First-principles data

low-density a-InGaZnO4 (ρ = 5.53 g/cm³), O atom (bonded to 1 Ga and 2 Zn; 3.75 Å from the defect) at interstitial H (charge +1; as a hydroxyl; nearest metals Zn at 2.4 Å, Ga at 2.6 Å, Ga at 2.6 Å, In at 3.1 Å and Zn at 3.2 Å) by DFT (r2SCAN) (remark: such values missed their lab check; a learned potential made the glass) => ¹⁷O C_Q -3.79 MHz, ηQ 0.59